DFT results

| formula | case | functional | remark | result |
|---|---|---|---|---|
| C11b WSi2(110) / about 10 Å of melt-quenched TaN / C11b WSi2(110) junction | mean of 3 small samples, listed from the bottom up, close-packed rows parallel | r²SCAN | this method missed its lab check; a learned potential made the glass | minimum rigid work of separation over all cuts 3.84 J/m^2; relaxed work of separation at the weakest rigid cut 2.85 J/m^2 |
| O2 as a molecular interstitial in an amorphous In2O3 matrix | adjacent to a void, where the charge 0 state is a triplet O2 molecule with no metal bound to either O | DD-PBE0 | a learned potential made the glass; not checked against measurements, and a related check on crystals missed; one site in one model | E_CBM - E(2-/0) 0.31 eV; E_CBM - E(-/0) 0.62 eV; E_CBM - E(2-/-) 0.00 eV |
| Ni(CH3CH(CH3)NCHCHNC(CH3)CH3)(iPr-dad) adsorbed on Ni/Si-terminated NiSi(111) | iPr-dad: 1,4-diisopropyl-1,4-diazabutadiene | rev-vdW-DF2 | this method missed its lab check | E_f (vs. Ni(s), CH4(g), NH3(g), H2(g)) 11.97 eV |
| amorphous InGaZnO_x (In/Ga/Zn molar ratio 1/4/1) | O atom (bonded to 2 Ga and 1 Zn; 3.49 Å from the defect) at interstitial H (charge -1; as a hydroxyl; nearest metals Ga at 2.4 Å, Zn at 2.6 Å, In at 2.8 Å, In at 2.9 Å and Ga at 3.2 Å) | LAK on r²SCAN geometries | such values missed their lab check; a learned potential made the glass; metals trap two of the electrons, and in HSE06 such forms are almost never as stable as charge +1 | oxygen-17 quadrupolar coupling C_Q 5.98 MHz |